DFT results

[r²SCAN on HSE06 geometries] monoclinic HfO2 (P21/c), Ba on Hf's site next to W on Hf's site, charge +1, spin 1/2, about C1 symmetry, nucleus: O with 3 Hf at 2.01 to 2.88 Å, 1 O at 2.03 Å and 1 Ba at 2.45 Å, 2.03 Å from the atom with the most spin (remark: a lower, rearranged state exists; in a test radical the isotropic part was over 25% off the all-electron value): a_iso(¹⁷O) = -84.2 MHz, anisotropic ¹⁷O hyperfine coupling constant b (A∥ = a + 2b) = -68.8 MHz
[DD-PBE0 on HSE06 geometries] α-Al2O3 (R-3c), Y on Al's site next to Zn on Al's site, charge 0, spin 1/2, about C1 symmetry, nucleus: O with 2 Al at 1.83 to 1.90 Å, 1 Zn at 2.05 Å and 1 Y at 2.10 Å, 2.3 Å from the atom with the most spin: a_iso(¹⁷O) = -44.7 MHz, anisotropic ¹⁷O hyperfine coupling constant b (A∥ = a + 2b) = -27.9 MHz, ¹⁷O CQ = 3.36 MHz, N↑ − N↓ in the atom's Voronoi cell = 0.161 electrons